Q: What does r2SCAN give for Y2Zn2TaN5 in R-3m?
A: The density is 7.33 g/cm³, the energy above competing phases is 96 meV/atom and the cohesive energy is 5.41 eV/atom.

Task: estimate the r2SCAN result for B2CO5 in Cmc21.
Answer: density 3.22 g/cm³, energy above competing phases 216 meV/atom and cohesive energy 6.16 eV/atom